1. stepped silicon (001)-(2×1) surface, rebonded SB edge structure, all other surface sites capped by H, reaction PH3(g) → PH2* + H* (dissociative adsorption) at two neighbouring rebonded atoms at a step's foot (bare Si and bare Si), cell cross-section 4.73 nm² parallel to the surface: rev-vdW-DF2//r²SCAN+rVV10 (remark: r2SCAN+rVV10 missed its lab check on barriers) activation barrier (from the adsorbed state) 0.06 eV, transition-state energy (relative to the separated reactants) -1.00 eV, reverse barrier 1.56 eV
2. amorphous Si3N4 with 4.3 NH2 and 4.3 NH per nm², reaction N-[C4H8O]* + Hf(OtBu)4 → N-Hf(OtBu)3* + [C4H8O]OtBu* (Hf(OtBu)4 = tetrakis(tert-butoxo)hafnium) at a full inhibitor layer of butanal (bound by butanal → C4H8O*; 0.9 per nm²), 1.16 nm² cell: r²SCAN+rVV10 (remark: not checked against measurements; a higher saddle may lie on the way; an unconfirmed saddle; crowded by its periodic images; its edge-sharing tetrahedra may be unusually reactive; one patch of a glass that a learned potential made; the slab has a lower form) activation barrier (from the adsorbed state) 2.66 eV
3. α-cristobalite SiO2(101) with 4.9 single silanols per nm², etch step (*O)3ZrF + H2O(g) → (*O)2ZrF(OH)···*OH (H2O adding across the Zr-O back bond; Zr in place of the reacting Si atom), 1.63 nm² cell: RPBE//r²SCAN+rVV10 (remark: r2SCAN+rVV10 missed its lab check on barriers) activation barrier (from the adsorbed state) 0.80 eV, transition-state energy (relative to the separated reactants) 0.33 eV, reverse barrier 0.12 eV
4. otherwise clean Si(001)-2×1, reaction H* + H* → H2(g) (recombinative desorption) at neighbouring atoms of two dimers in one row (Si-H and Ge-H), 2.36 nm² cell: rev-vdW-DF2//r²SCAN+rVV10 (remark: r2SCAN+rVV10 missed its lab check on barriers; the reference surface relaxed to a lower form) activation barrier 1.64 eV, reverse barrier (from the adsorbed products) 0.71 eV
5. bare (111) face of copper, reaction 2 CH3SO3* → C2H6SO3* + SO3* at a full inhibitor layer of methanesulfonic acid (bound by MeSO3H → CH3SO3* + ½ H2; 5.4 per nm²), cell footprint 1.48 nm²: r²SCAN+rVV10 (remark: this method missed its lab check on layers' densities and losses) activation barrier 2.07 eV
6. bare Ru(0001), reaction MoO2Cl2 → MoOCl* + O* + Cl* (in which further bonds part too), 1.01 nm² cell: optB88-vdW//r²SCAN+rVV10 (remark: r2SCAN+rVV10 missed its lab check on barriers; a higher saddle may lie on the way; the adsorbed molecule has a nearly broken bond; the saddle may be that of another motion) activation barrier (from the adsorbed state) 0.51 eV
7. a-Al2O3 with an OH site density of 7.2 sites/nm², reaction Hf(MeCp)2Me2 → Hf(MeCp)2Me* + Me* (Hf(MeCp)2Me2 = dimethylbis(methylcyclopentadienyl)hafnium), cell footprint 2.22 nm²: rev-vdW-DF2//r²SCAN+rVV10 (remark: r2SCAN+rVV10 missed its lab check on barriers; a lower path may exist; includes a surface proton's move; one patch of a glass that a learned potential made; the slab has a lower form) activation barrier (from the adsorbed state) 1.09 eV
8. F/TiN(111) (1 ML, adsorbed at the next-layer N sites), reaction F* + H2 → H* + HF, cell footprint 0.93 nm²: rev-vdW-DF2//r²SCAN+rVV10 (remark: r2SCAN+rVV10 missed its lab check on barriers) activation barrier (from the adsorbed state) 1.88 eV, transition-state energy (relative to the separated reactants) 1.83 eV
9. Ge(100)-(2×1), with one H on each dimer atom, etch step (*Ge)2GeF2 + HCl(g) → (*Ge)GeClF2 + *GeH (HCl breaking the Ge-Ge back bond; once the site has reacted with 1 HF), 1.28 nm² cell: RPBE//r²SCAN+rVV10 (remark: r2SCAN+rVV10 missed its lab check on barriers) activation barrier (from the adsorbed state) 1.91 eV, transition-state energy (relative to the separated reactants) 1.89 eV, reverse barrier 1.58 eV
10. a-HfO2 with an OH site density of 6.7 sites/nm², reaction Hthd → thd* + H* (by O-H scission; Hthd = 2,2,6,6-tetramethyl-3,5-heptanedione (enol)), cell footprint 2.39 nm²: rev-vdW-DF2//r²SCAN+rVV10 (remark: r2SCAN+rVV10 missed its lab check on barriers; a lower path may exist; an unconfirmed saddle; one patch of a glass that a learned potential made; other bonds change too) activation barrier (from the adsorbed state) 0.00 eV, transition-state energy (relative to the separated reactants) -1.34 eV
11. otherwise H-covered 4H-SiC(000-1) with bilayer steps, reaction SiHCl3(g) → SiHCl2* + Cl* (dissociative adsorption; SiHCl2 goes to the C atom and Cl to the Si atom) at an atom of a step's edge and a top atom bonded to it (bare Si and bare C), 2.62 nm² cell: HSE06-D3(BJ)//r²SCAN+rVV10 (remark: r2SCAN+rVV10 missed its lab check on barriers) activation barrier (from the adsorbed state) -0.02 eV, transition-state energy (relative to the separated reactants) -0.68 eV, reverse barrier 3.03 eV, overall barrier (largest rise from any state to a later one) 0.00 eV
12. SiCO glass without hydrogen (carbon content 9 at.%, represented by Si42C10O64), reaction Si-O + NH3 → Si-NH2 + H-O of one molecule with one Si-O bond, for one representative 1.66 Å Si–O bond, attacked Si coordinated by 3 O and 1 C, leaving O by 2 Si, Si–O–Si angle 129°: r²SCAN+rVV10 (remark: barely checked against measurements; the glass is a bond-switching model; other bonds change too; probably about 0.2 eV too low, to judge by coupled cluster on molecules; includes the molecule's move from another atom, where it may react more easily) activation barrier (from the molecule's lowest state beside the bond) 2.04 eV
13. clean GaN(0001)-(2×2) surface with Ga adatoms, reaction H2O(g) → OH* + H* (dissociative adsorption; OH goes to the Ga rest atom and H to the Ga adatom) at an adatom and the nearest rest atom (bare Ga and bare Ga), cell cross-section 1.05 nm² parallel to the surface: RPBE//r²SCAN+rVV10 (remark: r2SCAN+rVV10 missed its lab check on barriers) activation barrier (from the adsorbed state) 0.64 eV, transition-state energy (relative to the separated reactants) -0.02 eV, reverse barrier 0.97 eV